crystal & space group & case & method & remark & result \\
\hline
dimolybdenum nitride (Mo2N) & I4_1/amd & unsupported (101) film with a thickness of 1.12 nm, made, 18-atomic-layer slab, Mo-terminated on both sides, unrelaxed spacing of 0.94 Å to the subsurface Mo/N layer, T = 300 K, transport along [1-1-1] & RPBE on rescaled r2SCAN geometries & not checked against measurements & G_ball/W (ΔEF = -0.2 eV) 5.49 G₀/nm; G_ball/W (ΔEF = -0.1 eV) 4.95 G₀/nm; G_ball/W (ΔEF = +0.1 eV) 6.11 G₀/nm; G_ball/W (ΔEF = +0.2 eV) 7.47 G₀/nm \\
H-terminated Si(100)-(2×1) (one H per dimer atom) & - & etch step (*Si)2(*SiH)Si• + CH2F2(g) → (*Si)2(*SiH)SiF + CH2F(g) (the dangling bond taking F from CH2F2), lateral cell size: 1.18 nm² & HSE06-D3(BJ)//r2SCAN+rVV10 & its k-points omit Γ, so the gap may be too wide & calculated pre-reaction bandgap of the thin slab with surface states 1.47 eV; highest occupied level of the slab relative to the vacuum level before reaction -5.29 eV; lowest unoccupied level of the slab relative to the vacuum level before reaction -3.82 eV; calculated band gap of the thin slab at the transition state, including surface states 0.85 eV; calculated HOMO–LUMO gap of the thin slab after the step (including surface states, any gaseous product removed) 2.09 eV; E_HOMO of the reacted slab (E_vac = 0, any gas product removed) -5.70 eV \\
hexagonal lanthanum(III) oxide & - & N_{O}–Si_{La} center, energetically preferred configuration in each charge state & DFT-HSE06 & not checked against measurements & ε(+2/0) − E_VBM at ΔV/V = -1.5% (hydrostatic) 2.067 eV; ε(+2/0) − E_VBM at ΔV/V = +1.5% (hydrostatic) 2.065 eV; ε(+2/0) − E_VBM at -2% biaxial (001) strain 1.963 eV; ε(+2/0) − E_VBM at +2% biaxial (001) strain 2.062 eV; CTL (+2/0) from the valence band edge at -1% strain, [100] uniaxial loading, most favourable orientation 2.061 eV; CTL (+2/0) from the valence band edge at +1% strain, [100] uniaxial loading, most favourable orientation 2.104 eV \\
polar Pca2_1 Hf0.5Zr0.5O2(001) slab between the (110) faces of two molybdenum electrodes shorted together & - & 8 cation planes thick, ordered alloy, bcc Mo strained to fit the film, abrupt single-domain model, polarization counted from cubic fluorite, with 1/2 O removed and 1/2 N added for each outermost cation at its top interface, polarized toward the top interface & r2SCAN+rVV10 & not checked against measurements & out-of-plane electric field E_film (negative if opposed to the polarization P) -0.9 MV/cm \\
amorphous In-Ga-Zn oxide (In:Ga:Zn = 1:3:6) & - & O atom (bonded to 1 In, 1 Ga and 1 Zn; 2.94 Å from the defect) at interstitial H (charge -1; as a hydroxyl; nearest metals Zn at 2.3 Å, Zn at 2.5 Å, Ga at 2.6 Å, Ga at 2.6 Å and Zn at 2.7 Å) & DFT-r2SCAN & such values missed their lab check; a learned potential made the glass; it may ionize in a larger cell; metals trap two of the electrons, and in HSE06 such forms are almost never as stable as charge +1 & electric quadrupole coupling constant C_Q of the O-17 nucleus 5.52 MHz; EFG asymmetry parameter η 0.77 \\
amorphous In-Ga-Zn oxide (In:Ga:Zn = 2:1:3) & - & O atom (bonded to 3 In and 1 Zn; 2.74 Å from the defect) at an O vacancy holding one H (charge +1; as H on metal; the missing O was bonded to 2 In and 2 Zn; nearest metals Zn at 1.8 Å, In at 2.0 Å, In at 2.5 Å, Zn at 2.7 Å and In at 3.5 Å) & DFT-r2SCAN & such values missed their lab check; a learned potential made the glass; the sign means little, as η is near 1 & electric quadrupole coupling constant C_Q of the O-17 nucleus -1.00 MHz; EFG asymmetry parameter η 0.94 \\
reaction AlH(Cp)* → AlH* + (Cp)* on Al/Ru-terminated RuAl(110) & - & - & RPBE//rev-vdW-DF2 & this method puts whole depositions too far uphill; an adsorbate's ring lies on the surface, and has nearly left its metal & ΔE of reaction with adsorbates at infinite separation -0.04 eV \\
oxygen interstitial (O_i) in a-In-Ga-Zn-O with In:Ga:Zn = 1:1:2 & - & site whose relaxed q = 0 state is a peroxy group, bonds in Å: first O to Ga 1.93 and Zn 2.04, second O to Ga 1.89 and Zn 1.97 & HSE06 (relaxed in HSE06) & a learned potential made the glass; not checked against measurements, and a related check on crystals missed; one site in one model & (-1/-2) double acceptor level below the conduction band 1.59 eV; (-1/-2) double acceptor level above the valence band 0.87 eV \\
wurtzite AlN & P63mc & B on Al's site next to interstitial N, charge +2, spin 1/2, about Cs symmetry, nucleus: Al with 4 N at 1.85 to 1.90 Å, 2.6 Å from the atom with the most spin & DFT-HSE06 & - & ²⁷Al quadrupolar coupling constant 7.41 MHz; EFG asymmetry parameter η 0.04; Voronoi spin population of the atom 0.004 electrons; site-projected net spin of p character (PAW sphere) -0.001 electrons; d-orbital spin population in the atom's PAW sphere 0.001 electrons \\
reactant complex of the gas-phase ligand exchange SiH(CH3)2(N(CH3)2) + BH3 → SiH2(CH3)(N(CH3)2) + BH2CH3 & - & singlet spin state & r2SCAN-D4//ωB97X-D3(BJ) & not checked against measurements & ΔH_298 with respect to the isolated reactants -145.5 kJ/mol \\
one adsorbed Cr atom on an Au(100) substrate & - & - & r2SCAN+rVV10 & - & place-exchange energy with a surface atom -0.363 eV \\
atomic H adsorbed on Al/Co-terminated CoAl(110) precovered with 14.3 Al per nm² & - & periodic surface cell of 0.91 square nanometres & rev-vdW-DF2 & - & net charge of the adsorbed species by Bader analysis -0.70 e; work function shift upon adsorption 0.50 eV; highest harmonic vibrational frequency of the adsorbate 1801 cm⁻¹ \\
amorphous Si2N2O with 1.7 NH2, 3.4 OH and 3.4 NH per nm² & - & etch step (*NH)2(*O)Si(OH) + HF(g) + NH3(g) → (*NH)(*O)SiF(OH) + *NH2 + NH3(g) (HF breaking the Si-N back bond, with NH3 as the proton's relay), at the Si that starts bonded to O at 1.62, O at 1.66, N at 1.70 and N at 1.73 Å, whose 1.73 Å bond breaks, 1.18 nm² cell & rev-vdW-DF2//r2SCAN+rVV10 & not checked against measurements; a proton is already shared or passed in the adsorbed state; one patch of a glass that a learned potential made; one site of one small amorphous model; the surface is metastable, as it has a lower form & ΔE_ads of the co-adsorbed reactant pair (negative if favorable) -1.79 eV \\
monoclinic zirconium oxide & - & Sc_{Zr}–V_{O} center, charge +2, spin 1/2, on the O site with 3 Zr at a mean 2.09 Å, about C1 symmetry, nucleus: Sc with 6 O at 2.04 to 2.17 Å, part of the defect, 2.17 Å from the atom with the most spin & DFT-HSE06 & - & Voronoi spin population of the atom -0.010 electrons; spin-up minus spin-down s occupation in the atom's PAW sphere -0.001 electrons; site-projected net spin of p character (PAW sphere) -0.001 electrons; d-orbital spin population in the atom's PAW sphere -0.010 electrons \\
the reaction Al(C2H5)2(Cp)* → Al(C2H5)2* + (Cp)* on Al/Cu-terminated θ-CuAl2(101) & - & - & harmonic transition-state theory on r2SCAN+rVV10//rev-vdW-DF2 & the same calculation in rev-vdW-DF2 missed its lab check on barriers & lg(k_fwd/s⁻¹) at 200 °C 8.4; lg(k_fwd/s⁻¹) at 300 °C 9.2; lg(k_fwd/s⁻¹) at 400 °C 9.7; log10 of the reverse rate constant in s⁻¹ at 300 °C, per site at unit coverages 7.2; reactive sticking coefficient at 300 °C (log10) 0.0 \\
zinc-blende Si0.5Ge0.5 & - & Ag_{Si} center, an ordered alloy, charge -2, spin 1/2, about C1 symmetry, nucleus: Ge with 3 Si at 2.36 to 2.40 Å and 1 Ag at 2.46 Å, 3.93 Å from the atom with the most spin & DFT-HSE06 & - & Voronoi spin population of the atom 0.093 electrons; spin-up minus spin-down s occupation in the atom's PAW sphere 0.010 electrons; site-projected net spin of p character (PAW sphere) 0.045 electrons; d-orbital spin population in the atom's PAW sphere 0.001 electrons \\
alpha-aluminium oxide & R-3c & Ge_{Al} center, total spin moment of 0 μB in the -1 charge state and 1 μB in the -2 charge state & DFT-r2SCAN & one charge is never the lowest (negative U); from an extrapolated curve; such barriers missed their lab check, and real ones can be far lower & classical electron-capture energy barrier from the crossing of the configuration-coordinate curves, initial charge -1 0.39 eV; Marcus-theory energy barrier to electron capture, initial charge -1 0.36 eV \\
wurtzite BeO & P63mc & Ga on Be's site, charge -1, no free-carrier scattering, 1e20 defects/cm³, averaged over directions & PBEsol (partly with r2SCAN force constants) + T-matrix and Boltzmann transport & the same calculation in r2SCAN missed its lab check on dopants that give free carriers; the defect's scattering is probably a little low & phonon thermal conductivity degradation (T = 300 K) 69 %; excess thermal resistivity at 300 K 6.0 m K/kW \\
cubic indium monophosphide & F-43m & P_{In}–H_{i} center, charge +1, C3v symmetry, local vibrational mode: the highest of 9 found about its light atoms, mainly a stretch of P-H & DFT-r2SCAN & further local modes may be missing & 1D anharmonic fundamental frequency along this mode 2240 cm⁻¹; anharmonic wavenumber of the first overtone 4388 cm⁻¹; anharmonic fundamental frequency with H replaced by D 1626 cm⁻¹; anharmonic isotopic frequency ratio ν_H/νD 1.378; relative anharmonic shift from the harmonic wavenumber -4.1 % \\
the product complex of the gas-phase abstraction Rh(Me-amd)(CO)2 + F → Rh(CH3NC(CH3)NCH2)(CO)2 + HF & - & doublet; Me-amd: N,N'-dimethylacetamidinate & ωB97X-D3(BJ) & - & C-H bond length (bond that breaks during the reaction) 2.67 Å; C-H Mayer bond order (bond broken by the reaction) 0.00; r_F–H (bond formed during the reaction) 0.97 Å; Mayer bond order (MBO) of the F–H bond created during the reaction 0.89 \\
molecular O2 trapped interstitially in an amorphous In/Ga/Zn oxide, In:Ga:Zn = 3:2:1 & - & average over sites adjacent to voids & HISS + transition-state theory with r2SCAN prefactors & a learned potential made the glass; not checked against measurements; it may sooner change its charge at most sites; a lower hop is often missed; one hop doesn't show how mobile it is & log10 of the lowest-barrier hop rate per second for O2 migration, charge 0, at 100 °C -14.8; log10 of the lowest-barrier hop rate per second for O2 migration, charge 0, at 250 °C -7.1; log10 of the lowest-barrier hop rate per second for O2 migration, charge 0, at 400 °C -2.8 \\
clean NiAl(110) & - & ordered monolayer of the phosphonic acid C12H24F3O3P (R-PO(OH)2 → RPO3H* + ½ H2, R = 12,12,12-trifluorododecyl), surface density 4.33 molecules per nm², 1 in each cell & optB88-vdW on rev-vdW-DF2 geometries & this kind of calculation missed its lab check; such changes were mostly too negative; noisy by about 0.05 eV & work function shift ΔΦ on coating -0.17 eV \\
HfZrO4 & Pc & Al on Hf's site next to Al on Hf's site, polar orthorhombic phase, Hf and Zr in alternate (001) planes, charge -1, spin 1/2, about C1 symmetry, nucleus: Al with 5 O at 1.86 to 2.21 Å, part of the defect, 2.75 Å from the atom with the most spin & DD-PBE0 on HSE06 geometries & this charge is never the stable one; the isotropic part lacks core polarization & isotropic ²⁷Al HFCC -4.24 MHz; ²⁷Al anisotropic hyperfine constant b (A∥ = a + 2b) 0.57 MHz \\
MoO2I2 on Mo(321) with 5.4 preadsorbed I atoms per nm² & - & periodic surface cell of 1.11 square nanometres & optB88-vdW//rev-vdW-DF2 & the same calculation in rev-vdW-DF2 missed its lab check on clean surfaces; the layer rearranges into a higher form than its reference, and a lower one may exist & adsorption energy E_ads (negative = bound) -3.80 eV \\
monolayer NbOBr2 (NbOI2 type) & - & at +2% strain along the metal-oxygen chain axis with the other axis held, in a form with no polar shift, on the polar form's lattice & DFT-PBEsol & not checked against measurements & energy relative to the polar phase 122.78 meV per 8-atom cell \\
Ce-substituted Zn0.67Mg0.33O in the zinc blende structure, 4.17% of cation sites, charge-balanced by empty cation sites (4.17% of cation sites) & - & zero external stress, random alloy modelled by one Zn28Mg16Ce2O48 SQS & DFT-r2SCAN & not checked against measurements & a-axis lattice constant 4.572 Å \\
gas-phase dissociative electron attachment e⁻ + NbCl4(OtBu) → NbCl4⁻ + OtBu & - & - & PBE0-D3(BJ)//ωB97X-D3(BJ) & not checked against measurements & thermodynamic threshold (T = 0 K) 0.79 eV \\
Co/Pd(100), single adatom at a close-packed step & - & - & RPBE & the same calculation in r2SCAN+rVV10 missed its lab check on metal adatoms; the slab's magnetism may be an artefact & adatom binding energy at the foot of the step, relative to the free atom (negative if bound) -3.839 eV \\
saturated GaN(10-10) with one Ga–NH2 bond per topmost Ga and one N–H bond per topmost N & - & band of the N-H stretch of hydrogen-bonded NH2 bonded to Ga (one mode per cell) at the reacting site after the step N-H* + SiMe3(NMe2) → N-SiMe3* + HNMe2, slab model with a cell area of 1.0 nm² & r2SCAN+rVV10 & the product may have lower forms & band position (harmonic approximation) 3389 cm⁻¹; harmonic wavenumber after deuteration (H → D) 2458 cm⁻¹ \\
carbon (C) & Fd-3m & Mg_{C}–O_{C} center, charge -1, spin 1/2, about Cs symmetry, nucleus: C with 3 C at 1.48 to 1.50 Å and 1 Mg at 2.55 Å, with the most spin & DFT-HSE06 & - & ¹³C hyperfine A-tensor eigenvalue closest to zero 74.0 MHz; middle principal component of the carbon-13 HFC tensor (ordered by magnitude) 74.6 MHz; largest-magnitude principal value of the ¹³C hyperfine tensor 308 MHz; core-polarization contribution to the ¹³C isotropic hyperfine coupling constant -93.2 MHz \\
Ta(CH3O)(NH2)* dissociation to Ta(CH3O)(NH)* + H* over ε-TaN(10-11) with N termination & - & - & optB88-vdW//rev-vdW-DF2 & the same calculation in rev-vdW-DF2 missed its lab check; the barrier may be too low, as DFT didn't follow the whole path & activation energy (Ea) relative to the adsorbed reactant state 0.89 eV \\
reaction MoO2I2 + (CH3)2NNH2 → MoO2(CH3N(CH3)NH)I + HI in the gas phase & - & - & r2SCAN-D4//ωB97X-D3(BJ) & the same calculation in ωB97M-V missed its lab check on activation energies; the saddle lies below the separated products & enthalpy of activation at 298 K (singlet pathway, from separated reactants) -2.1 kJ/mol \\